Relaxed structures from a DFT study of Si on Al's site next to Si on Al's site in Al2O3 (C2/m); on the Al site with 4 O at a mean 1.77 Å and the Al site with 6 O at a mean 1.93 Å

They can include metastable forms, forms that only their symmetry keeps from distorting, and reference structures, such as a clean host or a free molecule. Many lattices were held, and may come from another functional. Learned potentials proposed many of the starting structures, and made any amorphous part.

A supercell with the defect (74 Al, 114 O and 2 Si atoms, charge -1, net moment 1 μB), relaxed in HSE06:
190
Lattice="1.3533 11.64 -5.4554 -10.4556 5.82 -5.4297 3.1978 7.275 10.8979" pbc="T T T"
Al -8.453 17.439 -9.263
Al -8.431 14.504 -9.247
O -8.035 17.451 -7.559
O -7.998 11.704 -7.486
O -8.041 14.534 -7.537
Al -5.266 13.058 -7.062
Al -5.206 15.974 -7.042
O -4.293 14.494 -6.776
Al -2.454 14.526 -6.448
Al -8.338 16.001 -6.424
Al -8.39 13.108 -6.299
O -0.622 11.601 -5.826
O -6.506 13.122 -5.79
O -6.496 16.014 -5.8
O -6.491 18.906 -5.789
O -6.886 10.181 -5.53
O -2.62 10.166 -5.1
O -2.641 13.038 -5.09
O -2.598 15.985 -5.099
O -8.498 14.627 -5.047
O -8.542 8.393 -4.853
O -8.54 11.97 -4.859
Al -0.801 13.071 -4.458
Al -6.649 5.809 -4.425
Al -0.763 10.166 -4.448
Al -6.649 14.559 -4.431
Al -6.652 17.466 -4.435
Al -6.656 20.376 -4.427
Al -6.81 8.731 -4.344
Al -6.809 11.634 -4.348
O -4.886 8.736 -4.15
O 1.079 10.146 -4.117
O -4.888 11.627 -4.148
O 1.003 13.039 -4.095
O -4.809 14.567 -4.131
O -4.808 17.475 -4.115
Al -3.932 7.293 -3.851
Al -3.949 10.182 -3.864
Al -3.945 13.075 -3.839
Al -3.874 16.013 -3.844
O -6.942 4.335 -3.295
O -1.064 8.713 -3.33
O -1.108 11.609 -3.318
O -6.896 13.151 -3.25
O -1.099 14.534 -3.335
O -6.943 16.025 -3.294
O -6.961 18.923 -3.291
O -6.973 21.833 -3.287
O -6.902 7.213 -3.247
O -7.039 10.184 -3.168
O -3.519 10.186 -2.151
O -3.494 4.341 -2.128
O -3.52 7.28 -2.145
O -3.518 13.088 -2.132
O -3.488 16 -2.141
O -3.485 18.937 -2.14
Al -0.639 14.538 -1.65
Al -0.672 2.922 -1.614
Al -0.663 5.799 -1.623
Al -6.536 7.248 -1.557
Al -0.67 8.724 -1.62
Al -0.671 11.631 -1.619
Al -6.536 13.111 -1.558
Al -6.55 16.021 -1.588
Al -6.566 18.919 -1.58
Al -6.558 21.827 -1.587
Al -6.554 10.183 -1.518
O 0.173 4.359 -1.366
O 0.28 15.999 -1.366
O -5.618 5.781 -1.284
O 0.251 7.278 -1.32
O -5.629 8.72 -1.268
O 0.263 10.182 -1.326
O -5.625 11.645 -1.263
O 0.269 13.078 -1.324
O -5.619 14.574 -1.268
O -5.613 17.476 -1.305
O -5.631 20.373 -1.295
Al -3.785 5.81 -1.007
Al -3.796 8.732 -1.006
Al -3.794 11.638 -0.991
Al 2.123 13.085 -0.994
Al -3.79 14.554 -0.998
Al -3.763 17.468 -1.019
Al -3.791 20.375 -0.989
O -1.922 17.464 -0.491
O -1.996 2.86 -0.363
O -1.989 5.838 -0.384
O -1.979 8.746 -0.388
O -1.966 11.64 -0.371
O -1.937 14.527 -0.41
O -7.861 10.187 -0.309
O -7.841 13.104 -0.335
O -3.959 7.287 0.361
O -3.95 10.202 0.373
O 1.965 11.646 0.37
O -3.934 13.114 0.393
O 1.992 14.521 0.367
O -3.879 16.016 0.352
O -3.881 18.91 0.35
O -3.933 21.795 0.394
Al -2.006 15.95 0.845
Al -1.996 18.967 0.846
Al -2.12 4.348 0.957
Al -2.144 7.276 0.97
Al -2.122 10.186 0.99
Al -8.014 11.65 1.029
Al -2.108 13.086 0.999
O -0.174 15.933 1.209
O -0.163 18.973 1.212
O -0.3 4.349 1.332
O -0.348 7.295 1.342
O -0.285 10.173 1.321
O -0.265 13.072 1.316
O -6.246 17.461 1.296
O -6.171 8.758 1.35
O -6.165 11.676 1.362
O -6.131 14.621 1.375
O -6.139 20.299 1.363
Al 0.596 2.868 1.633
Al 0.601 5.83 1.623
Al -5.237 7.296 1.616
Al 0.653 8.709 1.602
Al -5.231 10.214 1.635
Al 0.665 11.616 1.603
Al 0.709 14.502 1.602
Al -5.168 16.102 1.638
Al 0.646 17.451 1.558
Al -5.171 18.822 1.634
Al -5.226 13.142 1.661
O -1.908 17.456 1.884
O -2.447 5.808 2.088
O -2.459 8.743 2.117
O -2.424 11.645 2.138
O -2.38 14.586 2.103
O -2.37 20.322 2.104
O 1.031 2.897 3.341
O 1.037 5.821 3.332
O 1.077 8.729 3.302
O -4.843 10.196 3.343
O 1.064 11.65 3.309
O 1.045 14.56 3.317
O 1.024 17.445 3.284
O 1.043 20.334 3.324
O -4.842 13.107 3.372
O -4.802 15.934 3.417
Si -1.91 17.45 3.507
Al -1.976 5.822 3.761
Al -1.991 8.744 3.801
Al -2.014 11.653 3.846
Al -2.074 14.57 3.836
Si -4.124 17.455 3.757
O -1.068 7.285 4.08
O -1.067 10.198 4.109
O -1.099 13.129 4.111
O -1.125 16.088 4.053
O -1.124 18.809 4.059
O -6.989 11.641 4.158
O -7.01 14.542 4.161
Al 0.78 10.184 4.437
Al 0.766 4.363 4.452
Al 0.774 7.28 4.45
Al -5.142 11.639 4.49
Al 0.745 13.104 4.451
Al 0.779 16.004 4.456
Al 0.773 18.884 4.452
Al -5.196 14.532 4.607
O -3.279 8.749 5.05
O 2.597 10.194 5.063
O -3.296 11.62 5.1
O 2.572 13.121 5.066
O -3.31 14.513 5.113
O 2.594 16 5.077
O 0.623 5.822 5.812
O 0.642 8.744 5.785
O 0.6 11.649 5.798
O 0.565 14.583 5.792
O -5.302 13.006 5.865
Al 2.474 8.75 6.441
Al 2.452 14.528 6.446
Al -3.441 10.183 6.457
Al 2.404 11.639 6.466
O -1.593 10.183 6.768
O -1.61 13.08 6.766
Al -0.615 8.757 7.054
Al -0.673 11.642 7.063
O 2.138 7.287 7.58
O 2.07 10.158 7.568
O 2.071 13.116 7.564
Al 2.531 7.275 9.29
